Computed values

compound  space group  system  functional  carbon-13 contact hyperfine coupling [MHz]  b(¹³C) (where A∥ = a + 2b) [MHz]  atomic spin population (Voronoi partitioning) [electrons]
4H-SiC  P63mc  F on C's site next to Ge on Si's site, 4H polytype, charge 0, spin 1/2, on the hexagonal site of Si and the quasi-cubic site of C, about C1 symmetry, nucleus: C with 4 Si at 1.87 to 1.90 Å, 4.41 Å from the atom with the most spin  DD-PBE0 on HSE06 geometries  31.0  1.53  0.018